DFT results

formula	system	method	electron affinity [eV]
InSe	sheet	PBEsol	4.37